Simulation summary

With transition-state theory on r2SCAN+rVV10, we obtain for the reaction Hf(NMe2)4 → C8H23HfN4* + H* (by C-H scission; Hf(NMe2)4 = tetrakis(dimethylamido)hafnium) at a full inhibitor layer of butanoic acid (bound by nPrCOOH → C4H7O2* + ½ H2; 6.1 per nm²) on clean copper (111) surface (at a gas pressure of 10 Pa, in a 1.48 nm² simulation cell) (remark: not checked against measurements; a surface atom is drawn up, over an unknown barrier; from a constrained structure, not a true saddle; the final products' energy is unknown; with estimated vibrations) a log10 of the net rate per site in s⁻¹, ignoring competing reactions (150 °C) of -46.7, a log10 of the net rate per site in s⁻¹, ignoring competing reactions (250 °C) of -38.8 and a log10 of the net rate per site in s⁻¹, ignoring competing reactions (350 °C) of -33.4.
Calculations on a full inhibitor layer of (dimethylamino)trimethylsilane (bound by SiMe3(NMe2) + H* → SiC3H9* + C2H7N) on Si0.5Ge0.5(100), with OH on each dimer's Si and H on its Ge, on alternate sides of the row (1.22 nm² cell, 3.3 molecules per nm²) with r2SCAN+rVV10 yield a mean length of the Si-O bonds to the surface of 1.66 Å, a mean Bader charge of a molecule's largest adsorbed fragment of 0.84 e and a change in the cell's dipole moment from the uninhibited surface (positive if its positive end points outward) of 0.24 e Å.
Calculations on the reaction SiMe3(NEt2) → SiMe3* + NEt2* (with one of the surface's OH pulled off it and onto the Si, so that the unit has no bond to the surface; SiMe3(NEt2) = (diethylamino)trimethylsilane) on a-HfO2 (6.7 OH/nm²) (1.19 nm² supercell) with rev-vdW-DF2//r2SCAN+rVV10 (remark: r2SCAN+rVV10 missed its lab check on barriers; one patch of a glass that a learned potential made) yield an activation barrier (from the adsorbed state) of 1.71 eV and a transition-state energy (relative to the separated reactants) of 0.79 eV.
With ωB97M-V//r2SCAN+rVV10, we obtain for the reaction MoH2(C5H5)* + H2 → MoH3* + CpH on methylated amorphous SiO2 (a model of SiOCH), with 2.8 Si-CH3 and 1.4 OH per nm², carrying the product of O-H* + MoCp2H2 → O-MoH2(C5H5)* + CpH (1.45 nm² supercell) (remark: not checked against measurements; a higher saddle may lie on the way; an unconfirmed saddle; one patch of a glass that a learned potential made; the slab may have a lower form) an activation barrier (from the adsorbed state) of 1.03 eV and a transition-state energy (relative to the separated reactants) of 0.79 eV.
Calculations on the reaction [C6H5FN]* + MoCl5 → Cl* + [C6H5FN]MoCl4* at a full inhibitor layer of FC6H4NH2 (bound by FC6H4NH2 → C6H5NF* + ½ H2; 2.7 per nm²) on bare W(110) (1.48 nm² cell) with optB88-vdW//r2SCAN+rVV10 (remark: not checked against measurements; from a constrained structure, not a true saddle; the adsorbed precursor is ionized, so this holds only at about one per cell) yield an activation barrier (from the adsorbed state) of 1.08 eV.
With transition-state theory on optB88-vdW//r2SCAN+rVV10, we obtain for the reaction Si-H* + SnCl4 → Si-SnCl3* + HCl on Si(100)-(2×1), with one H on each dimer atom (1.18 nm² cell, gas at 10 Pa) (remark: r2SCAN+rVV10 missed its lab check on sticking probabilities; an approximate top, which may be no true saddle) a log10 of the net rate per site in s⁻¹, ignoring competing reactions (150 °C) of -6.9, a log10 of the net rate per site in s⁻¹, ignoring competing reactions (250 °C) of -5.4, a log10 of the net rate per site in s⁻¹, ignoring competing reactions (350 °C) of -4.4 and a log10 of the net rate per site in s⁻¹, ignoring competing reactions (450 °C) of -3.7.
Calculations on tricarbonyl(2,3-dimethylbutadiene)ruthenium adsorbed on amorphous Si2N2O (1.7 NH2/nm², 3.4 OH/nm², 3.4 NH/nm²) (1.18 nm² supercell) with transition-state theory on rev-vdW-DF2//r2SCAN+rVV10 (remark: not checked against measurements; one patch of a glass that a learned potential made; the slab has a lower form) yield a log10 of the rate constant of molecular desorption in s⁻¹ (150 °C) of 11.7.
Calculations on the reaction Si-H* + HfCp(NMe2)3 → Si-Hf(C5H5)(NMe2)2* + HNMe2 (HfCp(NMe2)3 = (cyclopentadienyl)tris(dimethylamido)hafnium) on β-Si3N4(0001) with 6.0 Si-H/nm² and 6.0 NH/nm² (1.50 nm² supercell) with ωB97M-V//r2SCAN+rVV10 (remark: not checked against measurements; the gaseous product is hardly bound there) yield a reaction energy (from the separated reactants to the adsorbed products) of 0.65 eV.
With transition-state theory on optB88-vdW//r2SCAN+rVV10, we obtain for the reaction [C4H9O3P]H* + MoF6 → [C4H9O3P]MoF5* + HF at a full inhibitor layer of butylphosphonic acid (bound by BuPO3H2 → PC4H10O3* + ½ H2; 5.9 per nm²), less one molecule per cell, on clean molybdenum (110) surface (at a gas pressure of 10 Pa, in a 1.54 nm² simulation cell) (remark: not checked against measurements; each molecule is taken to wait as the bound ion; from a constrained structure, not a true saddle; the reference layer relaxed to a lower form; the top may be a constrained point on the way into the layer; with estimated vibrations) a log10 of the reaction probability per collision (400 °C) of -1.6.
With transition-state theory on HSE06-D3(BJ)//r2SCAN+rVV10, we obtain for MoCl5 adsorbed on a full inhibitor layer of (dimethylamino)trimethylsilane (bound by SiMe3(NMe2) + H* → SiC3H9* + C2H7N; 2.7 per nm²), less one molecule per cell, on a-MoO3 with 4.1 OH/nm² (Mo native oxide model) (at a gas pressure of 10 Pa, in a 1.46 nm² simulation cell) (remark: not checked against measurements; one patch of a glass that a learned potential made; with estimated vibrations) a log10 of the equilibrium fractional coverage by the intact molecule, ignoring reactions (400 °C) of -4.9.
Calculations on the reaction Ru(EtCp)* + H2 → RuH* + EtCpH on amorphous WO3 with 4.1 OH per nm² (a model of tungsten's native oxide), carrying the product of O-H* + Ru(EtCp)(dmpd) → O-Ru(EtCp)* + Hdmpd (at a gas pressure of 10 Pa, in a 1.46 nm² simulation cell) with transition-state theory on HSE06-D3(BJ)//r2SCAN+rVV10 (remark: not checked against measurements; a structure isn't fully relaxed; one patch of a glass that a learned potential made; the precursor's own reaction is doubtful; with estimated vibrations) yield a Arrhenius activation energy of desorption of the gaseous product (250 °C) of 3.30 eV and a log10 of the rate constant of desorption of the gaseous product in s⁻¹ (250 °C) of -12.8.
Calculations on the reaction MoO2Br* + H2 → MoHO2* + HBr on MoO2Br2-reacted AlN(0001) (N-H* → N-MoO2Br*, HBr byproduct) with an initial termination of NH2 on 3/4 and NH3 on 1/4 of the top Al sites (1.00 nm² supercell) with r2SCAN+rVV10 (remark: the polar slab has an unscreened field; the precursor's own reaction is doubtful) yield a length of the new Mo-H bond in the product of 1.75 Å.
With optB88-vdW//r2SCAN+rVV10, we obtain for the reaction PC4H10O3* → C4H8 + PH2O3* at a full inhibitor layer of butylphosphonic acid (bound by BuPO3H2 → PC4H10O3* + ½ H2; 5.6 per nm²) on bare TiN(100) (1.78 nm² cell) (remark: r2SCAN+rVV10 missed its lab check on layers' densities and losses; other bonds change too; the products may lie far above their lowest places) a reaction energy (to the adsorbed products) of 1.24 eV.
With transition-state theory on ωB97M-V//r2SCAN+rVV10, we obtain for the reaction Ru(acac)(CO)2* + H2 → RuH(CO)2* + Hacac on amorphous Ta2O5 with 4.7 OH per nm², carrying the product of O-H* + Ru(acac)2(CO)2 → O-Ru(acac)(CO)2* + Hacac (at a gas pressure of 10 Pa, in a 1.27 nm² simulation cell) (remark: not checked against measurements; a lower path may exist; one patch of a glass that a learned potential made; the precursor's own reaction is doubtful; the reference surface relaxed to a lower form; the slab has a lower form) a Arrhenius activation energy of the reaction from the adsorbed state (250 °C) of 1.66 eV, a log10 of the rate constant of the reaction from the adsorbed state in s⁻¹ (250 °C) of -5.4, a log10 of the reverse rate constant in s⁻¹ (250 °C) of 0.7 and a log10 of the reaction probability per collision (250 °C) of -17.7.
Calculations on the initial uptake of tricarbonyl(trimethylenemethane)ruthenium with no inhibitor on bare Ru(0001) compared with amorphous HfO2 with 6.7 F per nm² (under 10 Pa of precursor) with transition-state theory on optB88-vdW//r2SCAN+rVV10 (no better than guessing on published processes) (remark: r2SCAN+rVV10 missed its lab check on sticking probabilities; first steps on ideal surfaces, not a film's selectivity; one patch of a glass that a learned potential made; the slab has a lower form; this approach missed its lab check on selectivity; uptake on Ru(0001) may be too high) yield a log10 of the uptake rate on Ru(0001) over that on fluorinated HfO2 (150 °C) of 12.9, a log10 of the uptake rate on Ru(0001) over that on fluorinated HfO2 (250 °C) of 11.3 and a log10 of the uptake rate on Ru(0001) over that on fluorinated HfO2 (350 °C) of 10.3.
With HSE06-D3(BJ)//r2SCAN+rVV10, we obtain for the reaction Ru(tmm)(CO)3 → C7H5O3Ru* + H* (by C-H scission, and then H2O leaves to the gas; Ru(tmm)(CO)3 = tricarbonyl(trimethylenemethane)ruthenium) at a full inhibitor layer of (dimethylamino)trimethylsilane (bound by SiMe3(NMe2) + H* → SiC3H9* + C2H7N; 2.8 per nm²) on wurtzite CoO(0001) with 5.7 bridging OH per nm² (a model of cobalt's native oxide) (1.40 nm² cell) (remark: not checked against measurements) a reaction energy (from the separated reactants to the adsorbed products) of 2.37 eV and a reaction energy (from the separated reactants to the separated products) of 3.53 eV.